## regular O atom near the interface of Al2O3 on As-terminated In0.5Ga0.5As(001), 1.0 Å into the amorphous Al2O3 from interface 1, the upper As-terminated (001) face of In0.5Ga0.5As against Al2O3, total charge +1, reaction: H in a bond of the channel → H on the interface's O
HISS + transition-state theory with a kT/h prefactor results
remark: one path at one site in one model; not checked against measurements
log10 of the ZPE-corrected forward rate constant in s⁻¹ at 125 °C: 2.7
log10 of the ZPE-corrected forward rate constant in s⁻¹ at 400 °C: 7.1
log10(k_reverse [s⁻¹]) at 125 °C, incl. ZPE: 7.2
log10(k_reverse [s⁻¹]) at 400 °C, incl. ZPE: 9.8

## copper (Fm-3m), ordered substitutional alloy with Pb occupying 1/16 of the Cu sites, Cu15Pb, neutral, Im-3m symmetry
r²SCAN results
mean lattice parameter ⟨a⟩ (host-cell basis): 3.665 Å